Formula  Symmetry  Method  Remark  K/G  Speed of sound (longitudinal) [km s⁻¹]  Shear sound velocity [km s⁻¹]  Mean sound velocity v_m [km s⁻¹]  Θ_D [K]  Minimum lattice thermal conductivity κ_min [W m-1 K-1]
Al1 Hf2 Ni2 Sb1  No. 122  DFT (r2SCAN)  -  1.59  5.15  3.01  3.34  380  0.91
NaC10NF14  P-1  r²SCAN+rVV10  -  2.90  3.10  1.51  1.69  225  0.68
olivine-type Mg2SnSe4  -  r²SCAN+rVV10  -  2.01  4.17  2.28  2.54  259  0.57
Ba1 Ge1 O3  No. 2  DFT (r2SCAN)  -  2.53  4.04  2.06  2.31  261  0.66
La2ZnSb4  P-4m2  r²SCAN+rVV10  metallic, and in good metals electrons carry most of the heat  1.91  3.93  2.18  2.43  237  0.50
BaLaIn  P4/nmm  DFT (r2SCAN)  metallic, and in good metals electrons carry most of the heat  2.39  2.55  1.32  1.48  128  0.24
ordered Mg0.25Zn0.75  No. 166  DFT (r2SCAN)  metallic, and in good metals electrons carry most of the heat  2.13  4.69  2.52  2.81  333  0.86
SrLa2Cr2O7  I4/mmm  r²SCAN+U  -  1.78  6.82  3.87  4.30  548  1.5
ordered Cd0.8Zn0.2Se  No. 160  r²SCAN+rVV10  -  3.50  3.72  1.69  1.91  189  0.44
Ba2 N5 Nb1 W1  No. 36  DFT (r2SCAN)  -  2.47  4.51  2.31  2.59  301  0.77
Nb5 Ru1  No. 65  DFT (r2SCAN)  metallic, and in good metals electrons carry most of the heat  2.73  5.74  2.85  3.19  369  0.96
Hf1 La2 O6 Sr1  No. 146  DFT (r2SCAN)  -  2.26  5.15  2.72  3.04  360  0.93